CCSD(T)//ωB97X-D3(BJ) gives the gas-phase dissociation SnH3Et → SnH2Et + H (remark: not checked against measurements) a bond dissociation energy at 0 K of 3.23 eV. CCSD(T)//ωB97X-D3(BJ) predicts that the gas-phase dissociation tBuCHO → (CH3)3CCO + H (parent molecule: 2,2-dimethylpropanal) (remark: not checked against measurements) has a bond dissociation energy at 0 K of 3.77 eV. r²SCAN-D4//ωB97X-D3(BJ) gives cleavage of the CHF₂CF₂OCH₂–CF₃ bond in gas-phase CF₃CH₂OCF₂CHF₂ (parent molecule: 1,1,2,2-tetrafluoroethyl 2,2,2-trifluoroethyl ether) (remark: not checked against measurements) a bond dissociation energy at 0 K of 3.73 eV. ωB97M-V//ωB97X-D3(BJ) gives the gas-phase dissociation CHF2Cl → CHF2 + Cl (remark: not checked against measurements) a bond dissociation energy at 0 K of 3.71 eV. ωB97M-V//ωB97X-D3(BJ) gives the gas-phase dissociation SiH3(NEt2) → SiH2(NEt2) + H (remark: not checked against measurements) a bond dissociation energy at 0 K of 3.79 eV. CCSD(T)//ωB97X-D3(BJ) gives the gas-phase dissociation GeF2(OH) → GeF2 + OH (remark: not checked against measurements) a bond dissociation energy at 0 K of 1.94 eV. PBE0-D3(BJ)//ωB97X-D3(BJ) predicts that the gas-phase dissociation RuI(CO) → Ru(CO) + I (remark: not checked against measurements; includes a large, rough spin-orbit shift; a ground state's spin is unsure) has a bond dissociation energy at 0 K of 2.51 eV. r²SCAN-D4//ωB97X-D3(BJ) gives O atom loss from gaseous TaO₂(OH) to form TaO(OH) (remark: not checked against measurements) a bond dissociation energy at 0 K of 6.83 eV. ωB97M-V//ωB97X-D3(BJ) predicts that F atom loss from gaseous ScF₂ to form ScF (remark: not checked against measurements; spin-contaminated) has a bond dissociation energy at 0 K of 6.37 eV. B2GP-PLYP-D3(BJ)//ωB97X-D3(BJ) gives the gas-phase dissociation Ir(C5Me5) → Ir + C5Me5 (remark: not checked against measurements; includes a large, rough spin-orbit shift; a ground state's spin is unsure) a bond dissociation energy at 0 K of 3.37 eV. r²SCAN-D4//ωB97X-D3(BJ) predicts that the splitting of RuBr(g) into atomic ruthenium and atomic bromine (remark: not checked against measurements; an atom's spin-orbit lowering may be too small) has a bond dissociation energy at 0 K of 3.31 eV. B2GP-PLYP-D3(BJ)//ωB97X-D3(BJ) gives the gas-phase dissociation S(O)H2 → H2S + O (remark: not checked against measurements) a bond dissociation energy at 0 K of 2.67 eV. B2GP-PLYP-D3(BJ)//ωB97X-D3(BJ) gives cleavage of the SO₂(OH)–OH bond in gas-phase H₂SO₄ (parent molecule: sulfuric acid) (remark: not checked against measurements) a bond dissociation energy at 0 K of 3.75 eV. B2GP-PLYP-D3(BJ)//ωB97X-D3(BJ) predicts that the gas-phase dissociation Ru(MeCp)H → RuH + MeCp (remark: not checked against measurements) has a bond dissociation energy at 0 K of 4.09 eV. r²SCAN-D4//ωB97X-D3(BJ) gives the gas-phase dissociation TaFCl → TaF + Cl (remark: not checked against measurements; a ground state's spin is unsure) a bond dissociation energy at 0 K of 5.40 eV. B2GP-PLYP-D3(BJ)//ωB97X-D3(BJ) gives the unimolecular gas-phase decomposition of Cu(N₂) to Cu + N₂ (remark: not checked against measurements) a bond dissociation energy at 0 K of 0.01 eV. ωB97M-V//ωB97X-D3(BJ) gives the gas-phase dissociation SnCl2(OtBu) → SnCl(OtBu) + Cl (remark: not checked against measurements) a bond dissociation energy at 0 K of 1.86 eV. PBE0-D3(BJ)//ωB97X-D3(BJ) predicts that the gas-phase dissociation WO2Me2 → WO2Me + CH3 (remark: not checked against measurements) has a bond dissociation energy at 0 K of 3.52 eV. r²SCAN-D4//ωB97X-D3(BJ) gives the gas-phase dissociation AlMe(iPr) → Al(iPr) + CH3 (remark: not checked against measurements) a bond dissociation energy at 0 K of 2.03 eV. PBE0-D3(BJ)//ωB97X-D3(BJ) gives cleavage of the InH₃–H₂O bond in gas-phase InH₃(OH₂) (remark: not checked against measurements) a bond dissociation energy at 0 K of 0.41 eV. ωB97M-V//ωB97X-D3(BJ) predicts that the gas-phase dissociation W(CO)2(NO) → W(CO)2 + NO (remark: not checked against measurements; unsure, as CCSD(T) disagrees) has a bond dissociation energy at 0 K of 2.95 eV. B2GP-PLYP-D3(BJ)//ωB97X-D3(BJ) predicts that the gas-phase dissociation Al(CH2Ph)Cl2 → AlCl2 + CH2Ph (remark: not checked against measurements; spin-contaminated) has a bond dissociation energy at 0 K of 3.13 eV. CCSD(T)//ωB97X-D3(BJ) predicts that cleavage of the Bi(SiH₃)–SiH₃ bond in gas-phase Bi(SiH₃)₂ (remark: not checked against measurements) has a bond dissociation energy at 0 K of 1.87 eV. PBE0-D3(BJ)//ωB97X-D3(BJ) gives the gas-phase dissociation GaMe3(NMe3) → GaMe2(NMe3) + CH3 (remark: not checked against measurements) a bond dissociation energy at 0 K of 3.23 eV.